Relaxed structures from a DFT study of the gas-phase abstraction Nb((CH3)3CN)(N(CH3)2)3 + CH3 → Nb((CH3)3CN)(CH3NCH2)(N(CH3)2)2 + CH4

They can include metastable forms and fragments. Learned potentials proposed many of the starting structures.

The reactants' complex (11 C, 30 H, 4 N and 1 Nb atoms, doublet), relaxed in ωB97X-D3(BJ):
46
pbc="F F F"
Nb 0.229 -0.234 0.658
C 0.076 2.133 -2.506
H 0.233 2.516 -3.528
H 0.466 2.874 -1.792
H -1.006 2.019 -2.337
C 0.784 0.783 -2.315
C 0.211 -0.249 -3.298
H -0.868 -0.381 -3.122
H 0.708 -1.222 -3.165
H 0.359 0.078 -4.34
C 2.295 0.943 -2.54
H 2.712 1.675 -1.831
H 2.505 1.291 -3.564
H 2.808 -0.019 -2.387
N 0.558 0.322 -0.966
C -1.765 -2.164 1.717
H -2.856 -2.064 1.548
H -1.516 -1.507 2.568
H -1.568 -3.206 2.035
N -1.004 -1.805 0.536
C -1.345 -2.622 -0.609
H -0.756 -2.317 -1.483
H -1.143 -3.694 -0.414
H -2.419 -2.532 -0.87
C 1.914 -1.599 2.671
H 0.871 -1.826 2.954
H 2.413 -2.572 2.496
H 2.398 -1.123 3.547
N 1.965 -0.751 1.495
C 3.319 -0.492 1.054
H 3.311 0.143 0.158
H 3.907 0.026 1.838
H 3.853 -1.431 0.807
C -1.222 2.49 1.171
H -2.276 2.597 1.495
H -1.2 2.509 0.074
H -0.67 3.375 1.545
N -0.644 1.256 1.661
C -0.641 1.183 3.11
H -0.085 2.028 3.562
H -1.668 1.194 3.526
H -0.153 0.259 3.462
C -3.276 0.526 -1.153
H -2.655 0.003 -0.422
H -3.656 1.527 -0.936
H -3.502 0.058 -2.113
